Calculated properties

Compound; Symmetry; System; Theory; Remark; Zero-field splitting D (spin-spin part only) [MHz]; Size of the zero-field splitting E (spin-spin part only) [MHz]
α-quartz SiO2; -; complex of an Al dopant on a Si site and a N dopant on an O site (AlSi–NO), Q = 0, S = 1, ~C1; r2SCAN on HSE06 geometries; "such values missed their lab check; not corrected for spin contamination; values under 150 MHz may be the supercell's"; 49890; 76
3C-SiC; F-43m; O on C's site next to a vacancy of Si, 3C polytype, charge +1, spin 3/2, about C3v symmetry; DD-PBE0 on HSE06 geometries; "such values missed their lab check; a state with opposed spins is lower; not HSE06's ground state; not corrected for spin contamination"; 1353; 0.00
monoclinic Ga2O3; -; N interstitial defect (N(i)), charge state +1, S = 1, approximately Cs symmetry; DD-PBE0 on HSE06 geometries; "such values missed their lab check; not corrected for spin contamination; values under 150 MHz may be the supercell's"; 31696; 16
wurtzite GaN; #186; interstitial N (N(i)), charge state +1, S = 1, approximately Cs symmetry; HSE06; "such values missed their lab check; not corrected for spin contamination; values under 150 MHz may be the supercell's"; 17468; 60
wurtzite AlN; -; N-on-Al antisite defect (NAl), charge state -2, S = 1, approximately Cs symmetry; DD-PBE0 on HSE06 geometries; "such values missed their lab check; not corrected for spin contamination; values under 150 MHz may be the supercell's"; 36042; 43
monoclinic InGaZnO4; #10; N dopant on an O site (NO), Ga/Zn order: rows, defect charge: +1, spin S: 1, site: O (2 × Ga, 2 × Zn, d_avg = 1.99 Å), approx. point group: Cs; PBEsol on HSE06 geometries; "such values missed their lab check; this charge is never the stable one; not corrected for spin contamination"; 23450; 1139
Si-I; -; complex of a vacancy and a F interstitial defect (V(Si)–F(i)), net charge -1, S = 1 spin state, roughly trigonal (C_3v); r2SCAN on HSE06 geometries; "such values missed their lab check; not corrected for spin contamination"; 656; 0.00
3C-GaP; -; Ga monovacancy (VGa), net charge -1, S = 1 spin state, roughly trigonal (C_3v); r2SCAN on HSE06 geometries; "such values missed their lab check; not corrected for spin contamination"; 783; 0.00
h-BN; #194; B monovacancy (VB), lattice parameters fixed at measured values, defect charge -1, total spin 1, approximate point group D3h; HSE06; "such values missed their lab check; not corrected for spin contamination"; 2690; 0.00
α-quartz GeO2; -; N dopant on an O site (NO), Q = +1, S = 1, ~C1; r2SCAN on HSE06 geometries; "such values missed their lab check; a lower, rearranged state exists; not corrected for spin contamination"; 51802; 305
diamond (C); -; substitutional Mg impurity (MgC), charge state +1, total spin 3/2, approximate point group Td (-43m); r2SCAN on HSE06 geometries; "such values missed their lab check; not corrected for spin contamination; values under 150 MHz may be the supercell's"; 0.00; 0.00
corundum (Al2O3); -; C dopant on an O site (CO), Q = 0, S = 1, ~C2; HSE06; "such values missed their lab check; not corrected for spin contamination; values under 150 MHz may be the supercell's"; 20947; 116
bixbyite In2O3; Ia-3; Mg on In's site next to a vacancy of In, charge 0, spin 1, on the In site with 6 O at a mean 2.18 Å and the In site with 6 O at a mean 2.19 Å, about C1 symmetry; r2SCAN on HSE06 geometries; "such values missed their lab check; not corrected for spin contamination"; 51960; 374
MgO; Fm-3m; P on O's site, charge +1, spin 1, about D3d symmetry; PBEsol on HSE06 geometries; "such values missed their lab check; not corrected for spin contamination"; 6705; 0.00
wurtzite ZnO; -; complex of a N dopant on an O site and a Zn monovacancy (NO–VZn), Q = +1, S = 1, ~C1; HSE06; "such values missed their lab check; not corrected for spin contamination"; 35102; 213
rutile TiO2; -; Ti monovacancy (VTi), Q = 0, S = 1, ~C1; HSE06; "such values missed their lab check; the state is in doubt; not corrected for spin contamination"; 56217; 460